Simulation summary

r2SCAN predicts that the (110) surface plane of CsCl-type iron rhodium (FeRh-terminated, with FeRh beneath) has a work function φ of 4.8 eV.

r2SCAN predicts that the (001) surface of ScVPt2Sn2 in Pmn21 (ending in Pt over ScVSn2) has an avg. surface energy γs of 1.65 J m⁻² and a directionally averaged mean tensile surface stress f of 0.9 N/m.